DFT results

melt-quenched amorphous InGaZnO₄ (quench rate 3 K/ps), O atom (neighbours Ga at 1.84 Å (which has 4 O), Ga at 1.97 Å (5 O), In at 2.15 Å (6 O)), defect-free, melt-quenched sample 8, broadened by 1 eV, energy scale aligned to the experimental peak of ZnO by r²SCAN with half a core hole (remark: not checked against measurements; a learned potential made the glass) → peak cross-section of the O K-edge absorption (1st of 4 peaks) 0.96 Mb, peak cross-section of the O K-edge absorption (2nd of 4 peaks) 0.89 Mb, peak cross-section of the O K-edge absorption (3rd of 4 peaks) 1.01 Mb, peak cross-section of the O K-edge absorption (4th of 4 peaks) 0.55 Mb